Computed values

According to transition-state theory on rev-vdW-DF2//r2SCAN+rVV10, the reaction O-SiMe3* + WF6 → O-WF5* + SiMe3F (inhibitor's displacement; following O-H* + SiMe3(NMe2) → O-SiMe3* + HNMe2; the grafted Si is bonded to one O of the surface) on hydroxylated (101) surface of α-cristobalite SiO2, 4.9 OH nm⁻², all single silanols (A = 1.63 nm² per surface cell) (remark: not checked against measurements; a higher saddle may lie on the way) has a common logarithm of the rate constant in s⁻¹ for the adsorbed reactant to cross the barrier at 300 °C of -7.7 and a common logarithm of the rate constant in s⁻¹ for the adsorbed reactant to cross the barrier at 400 °C of -5.2.
At the transition-state theory on HSE06-D3(BJ)//r2SCAN+rVV10 level, the reaction CH(CH3)2* → H* + C3H6(g) (β-hydride elimination; the group's β H atom goes to a surface Si atom that is two bonds from its site) at the two atoms of one dimer (Si-CH(CH3)2 and Si-H) on otherwise adsorbate-free Si(001)-(2×1) (A = 2.36 nm² per surface cell) (remark: not checked against measurements; a state with two lone dangling bonds may have a lower, spin-polarized form) shows a log10 of the rate coefficient for crossing the barrier, in s⁻¹, at 400 °C of -0.4, a log10 of the rate coefficient for crossing the barrier, in s⁻¹, at 600 °C of 2.8, a log10 of the rate coefficient for crossing the barrier, in s⁻¹, at 800 °C of 4.8 and a log10 of the rate coefficient for crossing the barrier, in s⁻¹, at 1000 °C of 6.2.
At the transition-state theory on r2SCAN+rVV10 level, the reaction H* + H* → H2(g) (recombinative desorption) at the two atoms of one dimer (Ge-H and Ge-H) on otherwise clean Si(001)-2×1 (2.36 nm² cell) (remark: this method missed its lab check on barriers; a higher saddle may lie on the way; other bonds change too; the surface rearranged as it relaxed) shows a log10 of the rate coefficient for crossing the barrier, in s⁻¹, at 400 °C of -0.9, a log10 of the rate coefficient for crossing the barrier, in s⁻¹, at 600 °C of 2.4, a log10 of the rate coefficient for crossing the barrier, in s⁻¹, at 800 °C of 4.5 and a log10 of the rate coefficient for crossing the barrier, in s⁻¹, at 1000 °C of 6.0.
At the transition-state theory on r2SCAN+rVV10 level, the reaction N-H* + RuCp2 → N-Ru(C5H5)* + CpH (first ligand exchange) on (0001) surface of β-Si3N4 covered by 6.0 NH2 and 6.0 NH per nm² (A = 1.50 nm² per surface cell) (remark: this method missed its lab check on barriers; the products lie above the transition state) shows a common logarithm of the rate constant in s⁻¹ for the adsorbed reactant to cross the barrier at 100 °C of -20.7, a common logarithm of the rate constant in s⁻¹ for the adsorbed reactant to cross the barrier at 200 °C of -13.7, a common logarithm of the rate constant in s⁻¹ for the adsorbed reactant to cross the barrier at 300 °C of -9.1 and a common logarithm of the rate constant in s⁻¹ for the adsorbed reactant to cross the barrier at 400 °C of -5.8.
According to transition-state theory on rev-vdW-DF2//r2SCAN+rVV10, the reaction CH3* + H* → CH4(g) (recombinative desorption) at two bonded surface atoms (Ga-CH3 and N-H) on otherwise unpassivated GaN(10-10) surface (A = 1.32 nm² per surface cell) (remark: r2SCAN+rVV10 missed its lab check on barriers) has a log10 of the rate coefficient for crossing the barrier, in s⁻¹, at 700 °C of 1.3, a log10 of the rate coefficient for crossing the barrier, in s⁻¹, at 900 °C of 3.3 and a log10 of the rate coefficient for crossing the barrier, in s⁻¹, at 1100 °C of 4.7.
At the transition-state theory on HSE06-D3(BJ)//r2SCAN+rVV10 level, the reaction O-H* + O-BCl2* → (O)2BCl* + HCl (later ligand exchange; following O-H* + BCl3 → O-BCl2* + HCl; the grafted B is bonded to one O of the surface) on hydroxyl-covered α-Al2O3(0001) surface bearing 15.3 bridging OH groups nm⁻² (A = 1.37 nm² per surface cell) (remark: r2SCAN+rVV10 missed its lab check on barriers) shows a log10 of the rate coefficient for crossing the barrier, in s⁻¹, at 100 °C of 6.6, a log10 of the rate coefficient for crossing the barrier, in s⁻¹, at 200 °C of 7.9, a log10 of the rate coefficient for crossing the barrier, in s⁻¹, at 300 °C of 8.7 and a log10 of the rate coefficient for crossing the barrier, in s⁻¹, at 400 °C of 9.2.